First-principles data

Task: estimate the vdW-DF2 result for AlGe2O6Ta (R-3, #148) (R-3 chemical order, 100% hetero-pairs) (remark: doubtful: it includes the strain energy of another functional's geometry).
Answer: E_f -2.39 eV/atom

Q: What does rev-vdW-DF2 give for NbSSe7W3 (P3m1, #156) (3 GPa)?
A: The DOS within ~0.4 eV of EF is 0.240 states/eV per atom.

Q: What does SevenNet-0 (machine-learned potential) give for La2Ni9Y (R-3m, #166)?
A: The E_f is -0.34 eV/atom.

Task: estimate the HSE06+D3(BJ) result for HfS6TaZr (P3m1, #156) (0.5 GPa).
Answer: DOS within ~0.2 eV of EF 0.205 states/eV per atom

Task: estimate the MACE-MPA-0 (machine-learned potential) result for Al3FeIr2 (P4/mmm, #123).
Answer: arithmetic mean of the Voigt and Reuss shear moduli 125.5 GPa, VRH Young's modulus 318.8 GPa, c11 377.4 GPa, c12 150.1 GPa, c13 158.2 GPa and c33 392.4 GPa

Q: What does r2SCAN+D3(BJ) give for 2H-tantalum(IV) selenide (P63/mmc, #194) (+1.2% uniaxial deformation along [1-100])?
A: The DOS within ~0.2 eV of EF is 0.786 states/eV per atom, the strain energy is 1.442 meV/atom and the uniaxial tensile stress (negative in compression) is 1.756 GPa.

Q: What does DFT-LDA give for C3FN (P21/m, #11) (3 GPa)?
A: The computed Eg (direct) is 4.372 eV.

Task: estimate the r2SCAN0 result for lead metaantimonate (P-31m, #162).
Answer: computed Eg (direct) 4.797 eV

Experiment gives FeNi3 (phase not stated) a Debye temperature of 400 K (calorimetric, approximate value, specific heat).
Task: estimate the r2SCAN meta-GGA result for FeNi3 (I4/mmm, #139).
Answer: speed of sound (longitudinal, polycrystalline) 6.193 km/s, speed of sound (shear waves, polycrystal) 3.330 km/s and Debye temperature derived from elastic moduli 500.2 K

Task: estimate the SCAN+rVV10 result for CoC4N2H4Br2 (Cmmm, #65).
Answer: V/N 12.2 A^3/atom

Task: estimate the DFT (PBEsol) result for Nb9Ta (P4/mmm, #123) (+2% biaxial strain in (001), no Poisson relaxation) (remark: doubtful: the k-mesh, or the interpolation on it, may be too coarse).
Answer: DOS within ~0.2 eV of EF 1.628 states/eV per atom

Q: What does r2SCAN meta-GGA give for Ag4Cu10NiPt (Pm, #6)?
A: The shortest Ag–X distance (X in the first shell) is 2.653 Å and the longest Ag bond length in the first coordination shell is 2.892 Å.

Q: What does HSE06 hybrid DFT give for BaBi2Al2O7 (R32)?
A: The computed Eg (direct) is 4.777 eV.

Task: estimate the DFT-LDA result for MoS4Se2Ta2 (P-6m2, #187) ((0001)-plane biaxial strain: +3%).
Answer: DOS within ~0.2 eV of EF 0.607 states/eV per atom, strain energy 25.32 meV/atom and mean in-plane stress (negative in compression) 6.779 GPa

Q: What does rev-vdW-DF2 give for NbS6SnV (R3, #146)?
A: The E_f is -0.81 eV/atom.

Task: estimate the PET-OMat-S (machine-learned potential) result for Mo4Nb3Ta3W4 (Amm2, #38) (Amm2 chemical order, 33% hetero-pairs).
Answer: V/N 16.9 A^3/atom